Computed values

Crystal; Space group; Method; Result
Ca4Ga2N; I41/amd; r²SCAN; product of resistivity and electron mean free path along the least favourable axis 104 ×10⁻¹⁶ Ω m²
orthorhombic ordered Sc7Hf0.5Ti0.5; Amm2; r²SCAN; net magnetic moment μ 0.46 μB per atom
Ca2Co3Ga9; C2/c; r²SCAN; "mean Bader charge on calcium atoms 1.31 e; mean Bader charge on cobalt atoms -0.54 e; mean Bader charge on gallium atoms -0.11 e"
tetragonal RbK2MnS4 (rubidium potassium manganese sulfide); I-42m; r2SCAN+rVV10; "ab-plane effective electron mass 2.4 m_0; electron effective mass along c 8.6 m_0"
orthorhombic Ba2OF2; Ibam; r²SCAN; "density of states effective mass for electrons 0.58 m_0; effective density of states for electrons at T = 300 K 1.1e+19 per cm³; energy offset of the second conduction band from the first 1.12 eV; valence-band hole effective mass 6.4 m_0; hole density-of-states effective mass 6.6 m_0; effective density of states in the valence band at 300 K 4.3e+20 per cm³"
trigonal RbNaCd2Sb2 (rubidium sodium cadmium antimonide); P-3m1; r2SCAN+rVV10; "number of 5p electrons per antimony atom in filled states 4.6; mean energy of the filled antimony 5p states measured from the valence band edge -1.92 eV"
monoclinic Pd5Ge (palladium germanide); C2/m; r²SCAN; elastic stiffness constant C46 17.2 GPa
AgSb2F11; I4/mcm; HSE; "computed direct gap Eg^dir 3.79 eV; computed energy gap including spin-orbit interaction 3.51 eV; computed smallest direct gap including spin–orbit coupling (SOC) 3.57 eV"
tetragonal Y2FeGaC (yttrium iron gallium carbide); P4/mmm; r²SCAN; "distance between the nearest iron and carbon atoms 1.88 angstrom; distance between the nearest yttrium and carbon atoms 2.49 angstrom; distance between the nearest yttrium and gallium atoms 3.12 angstrom"
Sr2Pt3Ga5; Ibam; r²SCAN; density of states at the Fermi level 0.35 per eV per atom
triclinic CuV2F12 (copper vanadium fluoride); P-1; r2SCAN+U+rVV10; "average volume of copper atoms by Bader partitioning 8.7 Å3; average volume of vanadium atoms by Bader partitioning 5.8 Å3; average volume of fluorine atoms by Bader partitioning 13.3 Å3"
monoclinic intermetallic Pd3Pt4In2; C2/m; r²SCAN; formation energy -0.41 eV/atom